[r²SCAN ΔSCF] amorphous In-Ga-Zn oxide (In:Ga:Zn = 4:2:3), O atom (neighbours Zn at 1.94 Å (which has 4 O), Zn at 2.00 Å (5 O), Zn at 2.01 Å (5 O), In at 2.13 Å (5 O); 3.88 Å from the defect) at interstitial H (charge -1; as H on metal; nearest metals In at 1.7 Å, In at 2.1 Å, Zn at 2.9 Å, Ga at 3.0 Å and In at 3.1 Å) (remark: not checked against measurements; a learned potential made the glass; usually not the lowest form at this charge; without the cell's charged background, about 0.2 eV higher per unit of positive charge): E_B(O 1s) − ⟨E_B(O 1s, defect-free film)⟩ = -0.70 eV
[transition-state theory on r²SCAN+rVV10] hydroxylated monoclinic ZrO2 (-111) surface with a bridging OH density of 4.5 nm⁻², reaction O-H* + Hf(NMe2)4 → O-Hf(NMe2)3* + HNMe2 (Hf(NMe2)4 = tetrakis(dimethylamido)hafnium) at a full inhibitor layer of (dimethylamino)trimethylsilane (bound by SiMe3(NMe2) + H* → SiC3H9* + C2H7N; 3.0 per nm²), in-plane cell area 1.33 nm², pressure of the gas 10 Pa (remark: not checked against measurements; from a constrained structure, not a true saddle; with estimated vibrations): Arrhenius activation energy referenced to the adsorbed state at 250 °C = 3.79 eV, log10(ν / s⁻¹) of the reaction out of the adsorbed state at 250 °C = 7.1, log k (base 10, k in s⁻¹) for the surface reaction from the adsorbed state at 250 °C = -29.4, log10 of the reactive sticking coefficient at 250 °C = -42.9
[r²SCAN+rVV10] free-standing (011) slab of monoclinic (P21/c) HfO2 with 3 cation layers, bare surfaces (remark: the same calculation in HSE06 missed its lab check; the k-mesh can miss a band edge): bulk-based ionization potential (IP) of the surface with higher E_vac = 7.20 eV, bulk-referenced ionization potential on the side with the lower vacuum level = 6.55 eV
[r²SCAN with half a core hole] amorphous InGaZnO4, hydroxyl's O at interstitial H (charge +1) (remark: such values missed their lab check; a learned potential made the glass; some sites aren't minima in HSE06; some sites include a lasting rearrangement of the glass): chemical shift of the O K-edge NEXAFS onset from the same atom's defect-free value, mean across the 4 sites with 1 Ga and 1 Zn in the first coordination shell = 1.93 eV, chemical shift of the O K-edge NEXAFS onset from the same atom's defect-free value, mean across the 7 sites with 1 Ga and 2 Zn in the first coordination shell = 2.22 eV, chemical shift of the O K-edge NEXAFS onset from the same atom's defect-free value, mean across the 6 sites with 2 In and 1 Ga in the first coordination shell = 2.09 eV, chemical shift of the O K-edge NEXAFS onset from the same atom's defect-free value, mean across the 4 sites with 2 In and 1 Zn in the first coordination shell = 1.96 eV, shift of the onset of the O K-edge absorption (relative to the same atom without the defect, mean over the 3 sites where it's bonded to 3 In) = 2.35 eV, chemical shift of the O K-edge NEXAFS onset from the same atom's defect-free value, mean across the 8 sites with 1 In and 1 Ga in the first coordination shell = 1.94 eV